DFT results

- gas-phase protolysis MoH2(EtCp)2 + CH3OH → MoH(CH3O)(EtCp)2 + H2: ωB97X-D3(BJ) ΔS‡(298 K, 1 bar) relative to separated reactants on the singlet surface -172.2 J/(mol K), zero-point energy correction to the activation enthalpy from separated reactants (singlet pathway) -9.5 kJ/mol
- protolytic cleavage of a ligand from NbF5 by CH3C(O)OH yielding Nb(CH3C(O)O)F4 and HF in the gas phase: ωB97X-D3(BJ) ΔS‡(298 K, 1 bar) relative to separated reactants on the singlet surface -178.7 J/(mol K), zero-point energy correction to the activation enthalpy from separated reactants (singlet pathway) 0.4 kJ/mol
- gas-phase silylation Sc(Me-amd)Cp2 + SiH4 → Sc(SiH3)Cp2 + HMe-amd, HMe-amd: N,N'-dimethylacetamidine, Me-amd: N,N'-dimethylacetamidinate: ωB97X-D3(BJ) ΔS‡(298 K, 1 bar) relative to separated reactants on the singlet surface -170.3 J/(mol K), zero-point energy correction to the activation enthalpy from separated reactants (singlet pathway) 4.4 kJ/mol
- gas-phase reaction WO(NH2)3Cl + NH3 → WO(NH2)4 + HCl: ωB97X-D3(BJ) ΔS‡(298 K, 1 bar) relative to separated reactants on the singlet surface -136.8 J/(mol K), zero-point energy correction to the activation enthalpy from separated reactants (singlet pathway) -4.3 kJ/mol
- protolytic cleavage of a ligand from IrCl3 by HN(CH3)2 yielding Ir(N(CH3)2)Cl2 and HCl in the gas phase: ωB97X-D3(BJ) ΔS‡(298 K, 1 bar) relative to separated reactants on the singlet surface -190.8 J/(mol K), zero-point energy correction to the activation enthalpy from separated reactants (singlet pathway) -5.1 kJ/mol
- gas-phase ligand exchange Rh(acac)(cod) + SiH2I2 → Rh(cod)I + SiH2IOC(CH3)(CHC(CH3)(O)), acac: acetylacetonate, cod: 1,5-cyclooctadiene: ωB97X-D3(BJ) ΔS‡(298 K, 1 bar) relative to separated reactants on the singlet surface -209.2 J/(mol K), zero-point energy correction to the activation enthalpy from separated reactants (singlet pathway) 5.4 kJ/mol
- gas-phase reaction TaI5 + PH3 → Ta(PH2)I4 + HI: ωB97X-D3(BJ) ΔS‡(298 K, 1 bar) relative to separated reactants on the singlet surface -149.7 J/(mol K), zero-point energy correction to the activation enthalpy from separated reactants (singlet pathway) -0.8 kJ/mol
- gas-phase reaction WF4I2 + HI → WF3I3 + HF: ωB97X-D3(BJ) ΔS‡(298 K, 1 bar) relative to separated reactants on the singlet surface -140.4 J/(mol K), zero-point energy correction to the activation enthalpy from separated reactants (singlet pathway) 1.2 kJ/mol